Formula; Case; Functional; Remark; Hill bulk modulus [GPa]; Hill shear modulus [GPa]
polar orthorhombic (Pca21) HfO2 with Sr on 3.12% of the cation sites, compensating vacancies on 1.56% of the O sites and uncompensated vacancies on 3.12% of the O sites; stress-free, one quasi-random Hf31SrO61 cell; r2SCAN+rVV10; not checked against measurements; 209; 108
charge-compensated Al/Sc co-doped polar orthorhombic HfO2 (Pca2_1) with Al on 3.12% and Sc on 3.12% of cation sites and vacancies on 1.56% of O sites; no applied stress, one SQS realization with cell contents Hf30AlScO63; DFT (LDA); not checked against measurements; 223; 110
polar o-HfO2 co-doped on the cation sublattice with Sc (9.38%) and V (9.38%); no applied stress, one SQS realization with cell contents Hf26Sc3V3O64; DFT (PBEsol); "not checked against measurements; uncertain, as one strain is very soft"; 149; 69
polar o-ZrO2 co-doped on the cation sublattice with Ba (3.12%) and W (3.12%); no applied stress, one SQS realization with cell contents Zr30BaWO64; hybrid DFT (HSE06); "not checked against measurements; uncertain, as one strain is very soft"; 153; 84